Computed values

* CsAgHgSe2 in I-4m2: PET-OMat-S+D3(BJ) (machine-learned potential) bulk modulus B 27 GPa
* Pb2CaSnTe4 in P2/m: PET-OMat-S (machine-learned potential) bulk modulus B 40 GPa